r2SCAN+U predicts that Cs2TlMo3F12 (space group #12) has an electron density of states mass of 0.93 m_e, an effective density of conduction states at 300 K of 2.2e+19 per cm³, a distance to the next conduction band of its spin of 0.47 eV, a distance to the conduction bottom of the other spin of 0.19 eV, a hole mass of 4.3 m_e and a hole density of states mass of 3.9 m_e.